Calculated properties

[r2SCAN+rVV10] Bi₅Al₃Br₁₂ in R3̄c: VBM-referenced center of mass of the occupied Br 4p partial DOS = -1.92 eV
[r2SCAN meta-GGA] CeOsP₂ in R3̄m: VBM-referenced center of mass of the occupied P 3p partial DOS = -3.99 eV
[r2SCAN+rVV10] KCmSe2 in R-3m: VBM-referenced center of mass of the occupied Se 4p partial DOS = -1.52 eV
[r2SCAN+rVV10] K2TlCaCl6 in P21/c: VBM-referenced center of mass of the occupied Cl 3p partial DOS = -2.48 eV
[r2SCAN+rVV10] Cs2SnBr4Cl2 in C2/m: VBM-referenced center of mass of the occupied Br 4p partial DOS = -1.20 eV, Cl 3p electron count per atom (filled states) = 5.5, VBM-referenced center of mass of the occupied Cl 3p partial DOS = -1.70 eV
[r2SCAN+rVV10] Ag₂MnP₂S₆ in C2/c: VBM-referenced center of mass of the occupied S 3p partial DOS = -3.21 eV
[r2SCAN+rVV10] Ba₃ZrAs₃ in Cmce: VBM-referenced center of mass of the occupied As 4p partial DOS = -2.53 eV
[r2SCAN+rVV10] BaAg₂SiSe₂S₂ in C2: VBM-referenced center of mass of the occupied Se 4p partial DOS = -3.33 eV, S 3p electron count per atom (filled states) = 4.9, VBM-referenced center of mass of the occupied S 3p partial DOS = -3.79 eV